DFT results

At the r2SCAN+rVV10 with HSE06 band edges level, P41212 SiO2(100) on I-42d ZnSnAs2(110) shows a valence-band offset (film minus the substrate) of -3.42 eV and a conduction-band offset (film minus the substrate) of 3.49 eV.